Calculated properties

According to GGA-PBEsol, In(Si) in ordered Ge₀.₅Si₀.₅O₂ (C222₁) (1 in every 4 substituted) has a net spin moment of the cell of 1 μB and a largest spin moment on one atom of 0.156 μB.
At the r2SCAN+D3(BJ) level, Sb(S) (3-fold site) in Bi₂S₃ (R3̄m) (4.76% Sb-doped) shows a net spin moment of the cell of 0.994 μB and a largest spin moment on one atom of 0.156 μB.
At the r²SCAN level, F(O) (next to 1 Hf and 1 Zr) in Ba₂HfZrO₆ (P4/mmm) (8.33% F-doped) (remark: doubtful) shows a net spin moment of the cell of 0.281 μB and a largest spin moment on one atom of 0.036 μB.
At the GGA-PBEsol level, Sbᵢ⁰ in ordered InAs₀.₅Sb₀.₅ (P3m1) (36-site supercell) (remark: doubtful) shows a net spin moment of the cell of 0.232 μB and a largest spin moment on one atom of 0.032 μB.
At the r²SCAN level, Sc(Hf) in ordered Hf₀.₅Zr₀.₅O₂ (I4̄m2) (1 in every 5 substituted) shows a net spin moment of the cell of 1 μB and a largest spin moment on one atom of 0.110 μB.
According to GGA-PBE, Ga(Sn) in a sheet of SnAsSe₃ (1 in every 6 substituted) (remark: doubtful) has a net spin moment of the cell of 0.500 μB and a largest spin moment on one atom of 0.054 μB.
At the GGA-PBE level, In(Zn) in ordered Mg₀.₇₅Zn₀.₂₅S (P6̄m2) (1 in every 4 substituted) (remark: doubtful: the moment doesn't fit the electron count, so bands are partly filled on this k-mesh) shows a net spin moment of the cell of 0.555 μB and a largest spin moment on one atom of 0.190 μB.
At the GGA-PBEsol level, Ga(Si) in ZnSiN₂ (R3m) (1 in every 7 substituted) (remark: doubtful) shows a net spin moment of the cell of 0.065 μB and a largest spin moment on one atom of 0.010 μB.
According to r2SCAN+rVV10, Hg(In) (site 2 of 2) in In₂ScGaO₆ (R3) (1 in every 8 substituted) has a net spin moment of the cell of 1 μB and a largest spin moment on one atom of 0.151 μB.
At the r²SCAN level, Ta substituting for Mo in Sr2ZnMoO6 (I4/m) (1 in 4) (remark: doubtful) shows a net spin moment of the cell of 1 μB.
According to GGA-PBEsol, Au(Mg) (site 2 of 2) in HT-clinoenstatite MgSiO₃ (1 in every 8 substituted) has a net spin moment of the cell of 1 μB and a largest spin moment on one atom of 0.538 μB.
At the RPBE level, a neutral P vacancy in InAlP2 (P-4m2) (32-atom cell) (remark: doubtful) shows a net spin moment of the cell of 1 μB.
At the rev-vdW-DF2 level, V(Cl)⁰ (next to 2 Ni) in NiSnO₂Cl₂ (Pmm2) (24-site supercell) shows a net spin moment of the cell of 7.003 μB and a largest spin moment on one atom of 1.487 μB.
At the AM05 level, a neutral Cl vacancy (next to 4 Li and 2 Na) in NaLiCl2 (P4/mmm) (32-atom cell) shows a net spin moment of the cell of 1 μB and a largest spin moment on one atom of 0.175 μB.
At the LAK level, N(O) (6-fold site) in hexagonal Y₂O₃ (P3̄m1) (11.1% N-doped) shows a net spin moment of the cell of 1 μB and a largest spin moment on one atom of 0.576 μB.
According to GGA-PBEsol, V(C)⁰ in α-cristobalite-like CO₂ (24-site supercell) has a net spin moment of the cell of 3.999 μB and a largest spin moment on one atom of 0.720 μB.
According to rev-vdW-DF2, a neutral Mo-on-S antisite in 2H-MoS2 (P63/mmc) (24-atom cell) (remark: doubtful) has a net spin moment of the cell of 2.003 μB.
According to AM05, Znᵢ⁰ in MnZnS₂ (Cm) (32-site supercell) has a net spin moment of the cell of 1.954 μB and a largest spin moment on one atom of 4.337 μB.
At the r²SCAN level, Bi substituting for S in In4TeSe2S (P3m1) (1 in 4) (remark: doubtful: the moment doesn't fit the electron count, so bands are partly filled on this k-mesh) shows a net spin moment of the cell of 0.778 μB and a largest spin moment on one atom of 0.166 μB.
At the LDA level, Ge substituting for In in a sheet of InS (5.56% Ge) (remark: doubtful) shows a net spin moment of the cell of 0.500 μB and a largest spin moment on one atom of 0.114 μB.
According to GGA-PBEsol, a neutral Mo vacancy in WMoO6 (P4mm) (32-atom cell) (remark: doubtful) has a net spin moment of the cell of 4 μB.
At the PBE+U level, Co(Li) in LiGeTaO₅ (C2/c) (1 in every 4 substituted) shows a net spin moment of the cell of 2 μB and a largest spin moment on one atom of 2.069 μB.
According to GGA-PBEsol, O substituting for F in matlockite-type SrFCl (P4/nmm) (25% O) has a net spin moment of the cell of 1 μB and a largest spin moment on one atom of 0.424 μB.
At the GGA-PBE level, Hᵢ⁰ in SiO₂ (P3₁21) (27-site supercell) shows a net spin moment of the cell of 1 μB and a largest spin moment on one atom of 0.072 μB.
According to PBEsol+D3, Al(Sb)⁰ in ordered AlAs₀.₅Sb₀.₅ (R3m) (28-site supercell) (remark: doubtful) has a net spin moment of the cell of 0.194 μB and a largest spin moment on one atom of 0.048 μB.
At the r2SCAN+rVV10 level, V(S)⁰ (site 2 of 3) in HfSnS₃Se (P3m1) (24-site supercell) (remark: doubtful: the moment doesn't fit the electron count, so bands are partly filled on this k-mesh) shows a net spin moment of the cell of 1.524 μB and a largest spin moment on one atom of 0.221 μB.
At the PBE+rVV10L level, Sb(Zn) (site 1 of 3) in Mg₃Zn₃S₅Se (P3m1) (1 in every 12 substituted) (remark: doubtful: the moment doesn't fit the electron count, so bands are partly filled on this k-mesh) shows a net spin moment of the cell of 0.787 μB and a largest spin moment on one atom of 0.220 μB.
According to GGA-PBE, V(Li)⁰ in Li₂ZrN₂ (P3̄m1) (45-site supercell) (remark: doubtful) has a net spin moment of the cell of 0.007 μB and a largest spin moment on one atom of 0.000 μB.
At the SCAN level, Ta(Os) in erlichmanite (OsS₂) (12.5% Ta-doped) (remark: doubtful: the moment doesn't fit the electron count, so bands are partly filled on this k-mesh) shows a net spin moment of the cell of 1.172 μB and a largest spin moment on one atom of 0.635 μB.
At the r²SCAN level, Y(Zr) in HfTiZr₂O₈ (C222) (1 in every 6 substituted) shows a net spin moment of the cell of 1 μB and a largest spin moment on one atom of 0.592 μB.
According to mBJ, Sb(Ge) in melilite-type Ba₂ZnGe₂O₇ (1 in every 4 substituted) has a net spin moment of the cell of 1 μB and a largest spin moment on one atom of 0.216 μB.
According to GGA-PBEsol, N(O) (site 2 of 6) in Mg₃CdZn₂O₆ (P3m1) (4.17% N-doped) has a net spin moment of the cell of 1 μB and a largest spin moment on one atom of 0.423 μB.